Calculated properties

[r²SCAN] Pt3Al (space group P4/mbm): density = 17.23 g/cm3, energy relative to the most stable decomposition products = -37 meV per atom, E_coh = 5.89 eV per atom, electronic DOS g(EF) = 0.51 per eV per atom [lab value: Pt3Al (phase not stated): density 17.453 g/cm³ (X-ray)]
[r²SCAN+rVV10] CaHgF4 (space group P4/mmm): rigidity modulus = 31 GPa, modulus of elasticity = 84 GPa